fluorinated m-HfO2(-111) at a coverage of 18.3 F atoms nm⁻², surface Hf atom (bonded to 3 O, 4 F and H; 2.2 Å below the adsorbate-free surface's top heavy atom) beside intact adsorbed ZnEt2, adsorbate coverage of 0.76 per nm² by PBEsol ΔSCF on r²SCAN+rVV10 geometries (remark: its lab check passed, but had no case like this; the surface is metastable, as it has a lower form; a bond of the surface opens; less sure, as electrons probably drifted into a level that the hole pulls down; less sure for a transition metal in a compound) → core-level Hf 4f7/2 binding-energy shift (relative to the substrate's own line) 0.75 eV